Calculated properties

[OFR2] Ti2VCN2 (I4/mmm), v_V (q = 0) defect, supercell of 30 atoms: density of states within about 0.4 eV of the Fermi level = 0.296 states/eV per atom
[DFT-PBEsol] IrCuIn4 (Fmmm), Ni_Cu defect, substituted fraction x = 1/4: density of states within about 0.4 eV of the Fermi level = 0.492 states/eV per atom